DFT (r2SCAN) gives the (21$\bar{3}$1) surface plane of niobium monosulfide (NbS) (space group #187) a surface energy σ of 1.05 J/m^2.
DFT-PBEsol predicts that the Ga$_3$Pt$_2$(10$\bar{1}$1) surface (space group #194) has a surface energy σ of 1.18 J/m^2.
DFT (r2SCAN) gives the AgAlBeMgTe$_4$(110) surface (space group #82) a surface energy σ of 0.58 J/m^2.
DFT (r2SCAN) gives the (101) surface plane of aluminium arsenate (AlAsO$_4$) (space group #82) (remark: may be polar) a surface energy σ of 1.26 J/m^2.
DFT (r2SCAN) predicts that the V$_2$CH(01$\bar{1}$1) surface (space group #164) has a surface energy σ of 1.59 J/m^2.
r2SCAN+rVV10 gives the (0001) surface of Ba2SbI (space group R-3m) a surface energy σ of 0.37 J/m^2.
DFT (r2SCAN) gives the C$_2$N$_4$Si$_5$(10$\bar{1}$0) surface (space group #185) (remark: may be polar) a surface energy σ of 3.23 J/m^2.
r2SCAN+rVV10 gives the ScTe$_2$Tl(0001) surface (space group #166) a surface energy σ of 0.34 J/m^2.
DFT (r2SCAN) predicts that the (10-3) surface of TiSi39C40 (space group Pm) (remark: may be polar) has a surface energy σ of 3.44 J/m^2.
DFT (r2SCAN) predicts that the (310) surface of LaNiBi (space group F-43m) (no spin) has a surface energy σ of 0.95 J/m^2.
DFT (r2SCAN) gives the (211) surface plane of nickel dioxide (NiO$_2$) (space group #227) (no spin) (remark: may be polar) a surface energy σ of 1.95 J/m^2.
DFT (r2SCAN) predicts that the N$_3$YZr$_2$(110) surface (space group #123) has a surface energy σ of 1.30 J/m^2.